{"compound": "rhombohedral EuHO", "space_group": "R-3m", "system": "(0001) plane strained biaxially by -3%", "method": "r2SCAN", "remark": "without LO-TO splitting", "highest zone-center phonon [cm-1]": 967}
{"compound": "hexagonal AgInN2Ti4", "space_group": "P-6m2", "method": "PET-OMat-S (machine-learned potential)", "formation energy [eV/atom]": -1.03}
{"compound": "rhombohedral Cd3Hg2Se2Te3", "space_group": "R3m", "method": "HSE06", "calculated band gap [eV]": 0.45}
{"compound": "tetragonal InMn", "space_group": "P4/mmm", "method": "MACE-MPA-0 (machine-learned potential)", "volume [Å³/atom]": 17.8}
{"compound": "tetragonal ordered GaP0.2As0.8", "space_group": "I-4m2", "system": "ε_biax = +1.6% in the (001) plane, all other strains zero", "method": "GFN1-xTB (tight binding)", "energy relative to the unstrained cell [meV/atom]": 4.654, "mean in-plane stress, positive in tension [GPa]": 1.934}
{"compound": "GaAlO3", "space_group": "R3m", "system": "at 2 GPa", "method": "rev-vdW-DF2", "remark": "without LO-TO splitting", "highest zone-center phonon [cm-1]": 755}
{"compound": "Mg2Mn2SiGe", "space_group": "Imma", "method": "PBEsol", "remark": "not the ground state", "energy of mixing from MgMnSi and MgMnGe in the P4/nmm structure [meV/atom]": 1.856, "Poisson's ratio (Hill average)": 0.262, "longitudinal speed of sound in a polycrystal [km/s]": 6.024, "transverse speed of sound in a polycrystal [km/s]": 3.421, "elastic Debye temperature [K]": 454.9}
{"compound": "layered perovskite O4Sr2V", "system": "ε_biax = +3% in the (001) plane, all other strains zero", "method": "PET-OMat-S (machine-learned potential)", "lowest optical phonon at the zone centre (negative if imaginary) [cm⁻¹]": 51.26}